Bi1 Gd3 Mn1 O14 Ti3 in R-3m / HSE06, on the structure from r2SCAN, of the electrons alone, at long wavelengths / birefringence Δn calculated with HSE06 0.023 / index of refraction calculated with HSE06 2.386